Calculations on the F interstitial complexed with O-site N in quartz (silicon dioxide) (P3221) (net spin 1 μB at charge -1 and 0 μB at charge -2) with DD-r²SCAN (remark: it has rearranged away from the named sites; the pair isn't bound at some charges; such values missed their lab check) yield a ΔE_rel at q = -1, initial geometry q = -2 of 1.65 eV and a ΔE_rel at q = -2, initial geometry q = -1 of 2.55 eV.
With DFT-HSE06, we obtain for a vacancy on the Ga sublattice complexed with As-site Si in gallium(III) arsenide (net spin 1 μB at charge -1 and 0 μB at charge -2) (remark: one charge is never the lowest (negative U); such values missed their lab check) a ΔE_rel at q = -1, initial geometry q = -2 of 0.09 eV, a S_HR in charge state -1, from the geometry of charge state -2 of 7.4, a 1D effective phonon energy ħΩ, charge -1, -1/-2 CCD of 11 meV, a ΔE_rel at q = -2, initial geometry q = -1 of 0.13 eV, a S_HR in charge state -2, from the geometry of charge state -1 of 9.3 and a 1D effective phonon energy ħΩ, charge -2, -1/-2 CCD of 13 meV.
With DFT-HSE06, we obtain for the N interstitial in HZO (Pc) (net spin 0 μB at charge +3 and 1 μB at charge +2, in a metastable form at charge +2) (remark: from an extrapolated curve; such values missed their lab check) a ΔE_rel at q = +2, initial geometry q = +3 of 4.66 eV.
With HISS, we obtain for the H interstitial complexed with a vacancy on the Hf sublattice in m-hafnium dioxide (net spin 0 μB at charge +1 and 1 μB at charge 0, in a metastable form at charge 0) (remark: a lower electronic state was found; such values missed their lab check) a ΔE_rel at q = +1, initial geometry q = 0 of 2.79 eV and a ΔE_rel at q = 0, initial geometry q = +1 of 4.46 eV.
Calculations on the As–vacancy pair (E center) in germanium (net spin 1 μB at charge 0 and 0 μB at charge -1) with DD-r²SCAN (remark: the spin is unsure; depends on the cell's size; such values missed their lab check) yield a ΔE_rel at q = 0, initial geometry q = -1 of 0.05 eV, a S_HR in charge state 0, from the geometry of charge state -1 of 5.1, a 1D effective phonon energy ħΩ, charge 0, 0/-1 CCD of 11 meV, a ΔE_rel at q = -1, initial geometry q = 0 of 0.09 eV, a S_HR in charge state -1, from the geometry of charge state 0 of 7.1 and a 1D effective phonon energy ħΩ, charge -1, 0/-1 CCD of 12 meV.
Calculations on the H interstitial complexed with a vacancy on the Ga sublattice in monoclinic gallia (on the Ga site with 4 O neighbours at a mean 1.84 Å, net spin 1 μB at charge +1 and 2 μB at charge 0, in a metastable form at charge +1) with DFT-HSE06 (remark: may be a broken-symmetry spin state; one charge is never the lowest (negative U); the spin is unsure; such values missed their lab check) yield a ΔE_rel at q = +1, initial geometry q = 0 of 1.17 eV, a S_HR in charge state +1, from the geometry of charge state 0 of 28, a 1D effective phonon energy ħΩ, charge +1, +1/0 CCD of 36 meV, a ΔE_rel at q = 0, initial geometry q = +1 of 1.26 eV, a S_HR in charge state 0, from the geometry of charge state +1 of 28 and a 1D effective phonon energy ħΩ, charge 0, +1/0 CCD of 40 meV.
With DFT-HSE06, we obtain for the H interstitial complexed with N-site P in gallium(III) nitride (net spin 1 μB at charge 0 and 0 μB at charge -1, in a metastable form at charge 0) (remark: one charge is never the lowest (negative U); such values missed their lab check) a ΔE_rel at q = 0, initial geometry q = -1 of 0.63 eV, a S_HR in charge state 0, from the geometry of charge state -1 of 15, a 1D effective phonon energy ħΩ, charge 0, 0/-1 CCD of 36 meV, a ΔE_rel at q = -1, initial geometry q = 0 of 0.95 eV, a S_HR in charge state -1, from the geometry of charge state 0 of 19 and a 1D effective phonon energy ħΩ, charge -1, 0/-1 CCD of 47 meV.
Calculations on a vacancy on the In sublattice complexed with O-site N in bixbyite indium sesquioxide (on the In site with 6 O neighbours at a mean 2.19 Å, net spin 1 μB at charge +1 and 2 μB at charge 0, in a metastable form at charge +1) with DD-r²SCAN (remark: one charge is never the lowest (negative U); such values missed their lab check) yield a ΔE_rel at q = +1, initial geometry q = 0 of 1.48 eV, a S_HR in charge state +1, from the geometry of charge state 0 of 55, a 1D effective phonon energy ħΩ, charge +1, +1/0 CCD of 24 meV and a 1D effective phonon energy ħΩ, charge 0, +1/0 CCD of 27 meV.